| Compound | Space group | System | Theory | Magnetic moment [μB/atom] |
|---|---|---|---|---|
| samarium iron carbide (SmFe2C2) | No. 139 | +3% biaxial strain in the (100) plane, other dimensions held | v2-sregTM | 1.08 |
| strontium chromium fluoride (SrCrF6) | No. 225 | - | PBEsol | 0.25 |
| Mn2NbTe4 | C2/m | - | PBEsol | 0.96 |
| dicesium hexachloroplutonate (Cs2PuCl6) | No. 164 | - | HISS | 0.44 |